First-principles data

Q: What does r2SCAN on HSE06 geometries give for the Mn–Ca complex (Mn_Ga–Ca_Ga) in GaN (charge 0, spin 3/2, about Cs symmetry, nucleus: Ga with 4 N at 1.92 to 1.97 Å, 3.23 Å from the atom with the most spin, mean of 2 alike) (remark: the isotropic part lacks core polarization; in a test radical the isotropic part was over 25% off the all-electron value)?
A: The A_iso(⁶⁹Ga) is 34.9 MHz and the dipolar hyperfine coupling T(⁶⁹Ga) (A∥ = A_iso + 2T) is 2.24 MHz.